Calculated properties

Formula; Space group; System; Method; Remark; Result
PtNa2S2; Cmc2_1; -; HSE06 hybrid DFT; -; calculated minimum direct energy gap 2.805 eV
UNi2P2; I4/mmm; (100) surface, 5.6 Å film; DFT (PBEsol); doubtful; E_surf 2.11 J m-2